First-principles data

r2SCAN gives CoAl4 (#65) a ΔHf of -0.23 eV/atom. Experiment gives CoAl4 (phase not stated) a formation enthalpy of -38.5 kcal/mol, or -0.334 eV/atom (298 K).